At the RPBE level, the (001) surface of Sm2PbO (P4/nmm) shows a RPBE molecular adsorption energy of CO of -0.40 eV. At the RPBE level, a (201) slab of Hf2Si2Ta (P4/mbm, no. 127) shows a RPBE molecular adsorption energy of CO of -2.10 eV.